DFT results

- normal Si–O bond near the SiO$_{2}$/GaN interface on the (1$\bar{1}$00) face, 1.3 Å into the amorphous SiO2 from interface 1, total charge 0, reaction: Si-O + HF → Si-F + H-O: RPBE (remark: one path at one site in one model; not checked against measurements) energy of the initial state relative to the neutral site alone and HF in the gas 0.56 eV, energy of the transition state relative to the neutral site alone and HF in the gas 2.19 eV, energy of the final state relative to the neutral site alone and HF in the gas 1.55 eV
- regular Hf-O bond near the interface of an amorphous HfO$_{2}$ film on monolayer MoS$_{2}$, 2.1 Å into the amorphous HfO2 from interface 1, total charge 0, reaction: Hf-O + HF → Hf-F + H-O: HSE06+D3(BJ) (remark: one path at one site in one model; the start was held apart, and is no minimum; not checked against measurements) energy of the initial state relative to the neutral site alone and HF in the gas 0.27 eV
- O vacancy near the SiO$_{2}$/strained-Si$_{0.75}$Ge$_{0.25}$(001) interface, strain set by Si, 5.7 Å into the amorphous SiO2 from interface 1, total charge 0, reaction: Si-Si + HF → Si-F + H-Si: RPBE (remark: one path at one site in one model; the reactants have a lower arrangement; not checked against measurements) energy of the initial state relative to the neutral site alone and HF in the gas 0.57 eV